Computed values

Crystal	Case	Functional	Remark	Result
amorphous HfO2 surface with an OH density of 6.7 nm⁻²	reaction C2H2N3* + H* → triazole at a full inhibitor layer of 1,2,4-triazole (bound by triazole + OH* → C2H2N3* + H2O; 4.2 per nm²), 1.19 nm² surface unit cell	transition-state theory on HSE06-D3(BJ)//r²SCAN+rVV10	r2SCAN+rVV10 missed its lab check on layers' densities and losses; one patch of a glass that a learned potential made; other bonds change too; the loss may only thin the layer	log10 of the net rate per site in s⁻¹ at 150 °C, ignoring competing reactions -2.7; log10 of the net rate per site in s⁻¹ at 250 °C, ignoring competing reactions 1.3; log10 of the net rate per site in s⁻¹ at 350 °C, ignoring competing reactions 4.0; log10 of the net rate per site in s⁻¹ at 450 °C, ignoring competing reactions 5.9
bare W(110)	reaction Mo(C6H6)2 → C12H11Mo* + H* (by C-H scission) at a full inhibitor layer of acetylacetone (enol) (bound by Hacac → C5H7O2* + ½ H2; 2.7 per nm²), less one molecule per cell,, 1.48 nm² cell, gas at 10 Pa	transition-state theory on r²SCAN+rVV10	not checked against measurements; a spectator ligand has slipped on or left its metal; a structure isn't fully relaxed; other bonds change too; with estimated vibrations	log10 of the net rate per site in s⁻¹ at 150 °C, ignoring competing reactions 4.2; log10 of the net rate per site in s⁻¹ at 250 °C, ignoring competing reactions 4.2; log10 of the net rate per site in s⁻¹ at 350 °C, ignoring competing reactions 4.1
bare Pt(111) surface	reaction Ru(tmm)(CO)3 → Ru(tmm)(CO)2* + CO* (Ru(tmm)(CO)3 = tricarbonyl(trimethylenemethane)ruthenium) at a full inhibitor layer of ethanol (bound by EtOH → C2H5O* + ½ H2; 4.2 per nm²), surface cell area 1.67 nm², p = 10 Pa	transition-state theory on optB88-vdW//r²SCAN+rVV10	not checked against measurements; from a constrained structure, not a true saddle; the reference layer relaxed to a lower form; the top may be a constrained point on the way into the layer; with estimated vibrations	log10 of the net rate per site in s⁻¹ at 150 °C, ignoring competing reactions -25.9; log10 of the net rate per site in s⁻¹ at 250 °C, ignoring competing reactions -21.3; log10 of the net rate per site in s⁻¹ at 350 °C, ignoring competing reactions -18.2
amorphous SiO2 surface with an OH density of 4.1 nm⁻²	reaction [C6H4N3]* + HfCp(NMe2)3 → NMe2* + [C6H4N3]Hf(C5H5)(NMe2)2 (HfCp(NMe2)3 = (cyclopentadienyl)tris(dimethylamido)hafnium) at a full inhibitor layer of benzotriazole (bound by benzotriazole + OH* → C6H4N3* + H2O; 2.1 per nm²), surface cell area 1.45 nm², p = 10 Pa	transition-state theory on rev-vdW-DF2//r²SCAN+rVV10	not checked against measurements; an unconfirmed saddle; one patch of a glass that a learned potential made; the separated products may be too high; the slab has a lower form; with estimated vibrations	log10 of the net rate per site in s⁻¹ at 150 °C, ignoring competing reactions -11.0; log10 of the net rate per site in s⁻¹ at 250 °C, ignoring competing reactions -9.9; log10 of the net rate per site in s⁻¹ at 350 °C, ignoring competing reactions -9.1
clean TiN(100)	reaction Ru(PhEt)(Et-chd) → Ru(PhEt)* + Et-chd* (Ru(PhEt)(Et-chd) = (1-ethyl-1,4-cyclohexadiene)(ethylbenzene)ruthenium) at a full inhibitor layer of butylphosphonic acid (bound by BuPO3H2 → PC4H10O3* + ½ H2; 5.6 per nm²), less one molecule per cell,, surface cell area 1.78 nm², p = 10 Pa	transition-state theory on r²SCAN+rVV10	not checked against measurements; a surface atom is drawn up, over an unknown barrier; from a constrained structure, not a true saddle; its electronic state is in doubt; the final products' energy is unknown; with estimated vibrations	log10 of the net rate per site in s⁻¹ at 150 °C, ignoring competing reactions -96.0; log10 of the net rate per site in s⁻¹ at 250 °C, ignoring competing reactions -77.9; log10 of the net rate per site in s⁻¹ at 350 °C, ignoring competing reactions -65.6
a-Si3N4 with 4.3 NH2/nm² and 4.3 NH/nm²	reaction [C5H7O2]* + Hf(OtBu)4 → OtBu* + [C5H7O2]Hf(OtBu)3 (Hf(OtBu)4 = tetrakis(tert-butoxo)hafnium) at a full inhibitor layer of acetylacetone (enol) (bound by Hacac + NH2* → C5H7O2* + NH3; 3.4 per nm²), less one molecule per cell,, surface cell area 1.16 nm², p = 10 Pa	transition-state theory on rev-vdW-DF2//r²SCAN+rVV10	not checked against measurements; crowded by its periodic images; from a constrained structure, not a true saddle; its edge-sharing tetrahedra may be unusually reactive; one patch of a glass that a learned potential made; the final products' energy is unknown; the slab has a lower form; with estimated vibrations	log10 of the net rate per site in s⁻¹ at 150 °C, ignoring competing reactions -52.3; log10 of the net rate per site in s⁻¹ at 250 °C, ignoring competing reactions -43.6; log10 of the net rate per site in s⁻¹ at 350 °C, ignoring competing reactions -37.7
amorphous Al2O3 surface with an OH density of 7.2 nm⁻²	reaction Ru(C6H6)(chd) → Ru(C6H6)* + chd (with further changes of bonds; Ru(C6H6)(chd) = (benzene)(1,3-cyclohexadiene)ruthenium), surface cell area 1.11 nm², p = 10 Pa	transition-state theory on HSE06-D3(BJ)//r²SCAN+rVV10	r2SCAN+rVV10 missed its lab check on sticking probabilities; a lower path may exist; crowded by its periodic images; includes a surface proton's move; one patch of a glass that a learned potential made; other bonds change too; the slab has a lower form; with estimated vibrations	log10 of the net rate per site in s⁻¹ at 150 °C, ignoring competing reactions -18.4; log10 of the net rate per site in s⁻¹ at 250 °C, ignoring competing reactions -15.3; log10 of the net rate per site in s⁻¹ at 350 °C, ignoring competing reactions -13.3; log10 of the net rate per site in s⁻¹ at 450 °C, ignoring competing reactions -11.7
bare Co(0001)	reaction MoCp2H2 → MoH(C5H5)2* + H* (MoCp2H2 = bis(cyclopentadienyl)dihydridomolybdenum), 0.84 nm² cell, gas at 10 Pa	transition-state theory on rev-vdW-DF2//r²SCAN+rVV10	this method missed its lab check on sticking probabilities; assumes that the H is carried off; crowded by its periodic images; the adsorbed molecule has a nearly broken bond	log10 of the net rate per site in s⁻¹ at 150 °C, ignoring competing reactions 4.2; log10 of the net rate per site in s⁻¹ at 250 °C, ignoring competing reactions 4.2; log10 of the net rate per site in s⁻¹ at 350 °C, ignoring competing reactions 4.1; log10 of the net rate per site in s⁻¹ at 450 °C, ignoring competing reactions 4.1